DFT-LDA gives Au substituting for Ir (next to 12 Ir) in CrIr7 [Fm-3m] (1 in 28) a DOS within ~0.4 eV of EF of 0.892 states/eV per atom, an electron spin polarization in an energy window around EF of 11.80 % and a highest spin magnetic moment among all atomic sites of 1.381 Bohr magnetons.